Computed values

crystal & symmetry & case & method & result & measured \\
\hline
NTiW & #31 & - & DFT (PBEsol) & theoretical density 11.48 g/cm3; mean nearest-neighbour distance 2.059 Å; a-axis length 2.922 Å; unit-cell edge length b 5.195 Å; lattice parameter c 4.681 Å; average distance from the W site to its 3 nearest neighbors 2.103 Å & - \\
Ag2Cu3Se4 & #215 & under biaxial strain of -1.6% in the (001) plane & DFT (PBEsol) & theoretical density 6.381 g/cm3; mean nearest-neighbour distance 2.478 Å; minimum distance from Se to its nearest neighbors 2.470 Å; maximum distance from Se to its first-shell neighbors 2.493 Å; ε⊥ (normal to the (001) plane) 2.623 % & - \\
Zr2CN & Fmmm & - & DFT (PBEsol) & theoretical density 7.039 g/cm3; mean nearest-neighbour distance 2.295 Å; a-axis length 6.526 Å; unit-cell edge length b 9.228 Å; lattice parameter c 13.06 Å & - \\
Al3AsSb2 & #44 & - & DFT (PBEsol) & theoretical density 4.106 g/cm3; mean nearest-neighbour distance 2.534 Å; a-axis length 4.250 Å; unit-cell edge length b 12.72 Å; lattice parameter c 5.977 Å; average distance from the Al site to its 4 nearest neighbors 2.598 Å & - \\
AlN4Y3 & #156 & - & DFT (PBEsol) & theoretical density 4.579 g/cm3; mean nearest-neighbour distance 2.115 Å; a-axis length 3.708 Å; lattice parameter c 10.65 Å; average distance from the Y site to its 4 nearest neighbors 2.227 Å & - \\
AlGaN2 & P3m1 & - & DFT (PBEsol) & theoretical density 4.739 g/cm3; mean nearest-neighbour distance 1.909 Å; a-axis length 3.147 Å; lattice parameter c 5.096 Å; average distance from the Al site to its 4 nearest neighbors 1.904 Å & - \\
InSb & Pmmn & - & DFT (PBEsol) & theoretical density 7.323 g/cm3; mean nearest-neighbour distance 3.026 Å; a-axis length 5.785 Å; unit-cell edge length b 5.807 Å; lattice parameter c 3.194 Å; minimum pair distance r_min around In sites 3.026 Å & InSb (F-43m): density = 5.789 g/cm³ (single crystal, 293 K) \\
3C-silicon carbide & #216 & under biaxial strain of -0.5% in the (001) plane & DFT (PBEsol) & theoretical density 3.236 g/cm3; mean nearest-neighbour distance 1.883 Å; minimum distance from Si to its nearest neighbors 1.883 Å; maximum distance from Si to its first-shell neighbors 1.883 Å; ε⊥ (normal to the (001) plane) 0.349 % & unstrained SiC (β, F-43m): density = 3.17 g/cm³ (whiskers) \\
GeMoS2Se2 & #8 & - & rev-vdW-DF2 & theoretical density 5.141 g/cm3; mean nearest-neighbour distance 2.440 Å; a-axis length 12.12 Å; unit-cell edge length b 3.315 Å; lattice parameter c 6.291 Å; ∠(a, c) of the conventional cell 93.62 degrees & - \\
MgSe2Sn & #187 & - & r²SCAN+rVV10 & theoretical density 3.816 g/cm3; mean nearest-neighbour distance 2.612 Å; a-axis length 4.171 Å; lattice parameter c 17.39 Å; average distance from the Mg site to its 3 nearest neighbors 2.439 Å & - \\
Al2LuO6Sc & #146 & - & DFT (PBEsol) & theoretical density 6.182 g/cm3; mean nearest-neighbour distance 1.926 Å; a-axis length 5.146 Å; lattice parameter c 13.00 Å; average distance from the Lu site to its 6 nearest neighbors 2.259 Å & - \\
ScInGeS & P3m1 & - & PBE+D3(BJ) & theoretical density 4.493 g/cm3; mean nearest-neighbour distance 2.591 Å; a-axis length 4.391 Å; lattice parameter c 5.854 Å; average distance from the Ge site to its 4 nearest neighbors 2.692 Å & - \\